formula  symmetry  case  theory  remark  result  measured
TiFe4Ir  F-43m  +2.4% uniaxial strain along [001], other dimensions held  r2SCAN  doubtful  DOS near EF (about ±0.2 eV) 0.866 states/eV per atom; degree of spin polarisation around EF -57.63 %; largest local spin magnetic moment μ_spin 2.756 μ_B; M_orb for the most magnetic atomic species 0.084 μ_B; strain energy 6.292 meV/atom; uniaxial stress (tension positive) 6.293 GPa  -
YAgAl  C2/m  -  LDA  -  DOS near EF (about ±0.2 eV) 0.592 states/eV per atom  -
CuZr2Ti  #99  -  LAK  -  DOS near EF (about ±0.2 eV) 0.733 states/eV per atom; mean magnitude of the group velocity on the Fermi surface 2.338 10⁵ m/s  -
CaMg2Ir  Cmcm  +1% biaxial strain in the (001) plane  LDA  -  DOS near EF (about ±0.2 eV) 0.415 states/eV per atom  -
VTa2  #139  -  HSE12  -  DOS near EF (about ±0.2 eV) 1.060 states/eV per atom; mean magnitude of the group velocity on the Fermi surface 5.190 10⁵ m/s; Hill-averaged shear modulus GH 28.93 GPa; isotropic Young's modulus in the Voigt–Reuss–Hill (VRH) scheme 82.84 GPa; second-order elastic constant C11 303.7 GPa; second-order elastic constant C12 133.9 GPa  -
Pd7V  #225  -  r2SCAN  -  DOS near EF (about ±0.2 eV) 1.253 states/eV per atom; degree of spin polarisation around EF 43.62 %; Hill-averaged shear modulus GH 62.33 GPa; isotropic Young's modulus in the Voigt–Reuss–Hill (VRH) scheme 167.7 GPa; second-order elastic constant C11 227.8 GPa; second-order elastic constant C12 156.4 GPa  -
Rh2ScYbTe2  #115  (001) plane strained biaxially by +1%, remaining dimensions unchanged  HSE06  -  DOS near EF (about ±0.2 eV) 0.382 states/eV per atom  -
Mo3TiN4  #10  -  PBEsol  -  DOS near EF (about ±0.2 eV) 0.428 states/eV per atom  -
BaAu4Sb2  R-3m  -  PBEsol  -  DOS near EF (about ±0.2 eV) 0.261 states/eV per atom  -
LiPt3  Pm-3m  on the lattice of ErPt3  rVV10+U+SOC  doubtful  DOS near EF (about ±0.2 eV) 0.819 states/eV per atom  -
Ni8VNb  #47  -  r2SCAN  -  DOS near EF (about ±0.2 eV) 1.407 states/eV per atom  -
manganese aluminum  #123  +1.5% uniaxial deformation along [110]  PBEsol  -  DOS near EF (about ±0.2 eV) 0.549 states/eV per atom; mean magnitude of the group velocity on the Fermi surface 4.541 10⁵ m/s; degree of spin polarisation around EF -41.31 %; largest local spin magnetic moment μ_spin 2.260 μ_B; strain energy 1.320 meV/atom; uniaxial stress (tension positive) 2.291 GPa  unstrained MnAl (τ, P4/mmm): ordered moment = 1.94 μB (for Mn)
CrScC2  #129  -  mBEEF  -  DOS near EF (about ±0.2 eV) 0.472 states/eV per atom  -
CdYbLi  #187  under uniaxial strain of -4.5% in the [11-20] direction, other dimensions fixed  rMS-RPBEl  -  DOS near EF (about ±0.2 eV) 0.669 states/eV per atom  -
Ti2IrSi2  P4/mbm  -  r2SCAN  -  DOS near EF (about ±0.2 eV) 0.468 states/eV per atom  -
VTe3  #63  external pressure of 1 GPa  MS-B86bl  -  DOS near EF (about ±0.2 eV) 0.473 states/eV per atom  -
Ga5InPd4  #8  shear strain of +6.75% between the [010] and [100] directions  vdW-DF  -  DOS near EF (about ±0.2 eV) 0.283 states/eV per atom  -
HfZrCN  P4mm  -  LDA  -  DOS near EF (about ±0.2 eV) 0.208 states/eV per atom  -
Fe3Ge2  #166  FM configuration  HSE06  -  DOS near EF (about ±0.2 eV) 0.293 states/eV per atom; degree of spin polarisation around EF -13.62 %; largest local spin magnetic moment μ_spin 2.758 μ_B  -
CoV2  #140  -  SCAN  -  DOS near EF (about ±0.2 eV) 1.095 states/eV per atom  -
aluminum diboride  #191  +2% uniaxial deformation along [1-100]  GW (G₀W₀@PBEsol)  -  DOS near EF (about ±0.2 eV) 0.117 states/eV per atom  -
GeSe3  P21/m  +0.8% biaxial strain in the (001) plane  rev-vdW-DF2  -  DOS near EF (about ±0.2 eV) 0.078 states/eV per atom; strain energy 0.480 meV/atom; direction-averaged in-plane stress σip (positive for tension) 0.428 GPa  -
NiCoV2Si2  #115  -  WC  -  DOS near EF (about ±0.2 eV) 1.087 states/eV per atom; largest local spin magnetic moment μ_spin 0.128 μ_B  -
SnLa4PTe2  #10  -  LDA  -  DOS near EF (about ±0.2 eV) 0.359 states/eV per atom  -
Ga4PAsSb2  #8  -  LDA  doubtful: the k-mesh, or the interpolation on it, may be too coarse  DOS near EF (about ±0.2 eV) 0.034 states/eV per atom  -
NiMoNb2  #225  -  LDA  -  DOS near EF (about ±0.2 eV) 1.181 states/eV per atom; mean magnitude of the group velocity on the Fermi surface 3.272 10⁵ m/s  -
Ir2Cr  #63  -  MS1  -  DOS near EF (about ±0.2 eV) 0.680 states/eV per atom  -
Hf2Zr2N3  R3m  -1.6% uniaxial strain along [0001]  PBEsol  -  DOS near EF (about ±0.2 eV) 0.633 states/eV per atom; strain energy 3.401 meV/atom; uniaxial stress (tension positive) -5.139 GPa  -
SnAl2BaO6  #123  external pressure of 12 GPa  BLYP  -  DOS near EF (about ±0.2 eV) 0.165 states/eV per atom  -
PtGe3Ni2Si3  #38  external pressure of 8 GPa  BLYP  doubtful  DOS near EF (about ±0.2 eV) 0.368 states/eV per atom  -
RuRbO3  #166  -  LAK  doubtful: the average over energy may be far from the value at the Fermi level itself, and can even change the other way  DOS near EF (about ±0.2 eV) 0.499 states/eV per atom  -
Nb2CS2  #166  -1.6% uniaxial deformation along [11-20]  r²SCAN+D3(BJ)  -  DOS near EF (about ±0.2 eV) 0.298 states/eV per atom; strain energy 3.406 meV/atom; uniaxial stress (tension positive) -4.413 GPa  -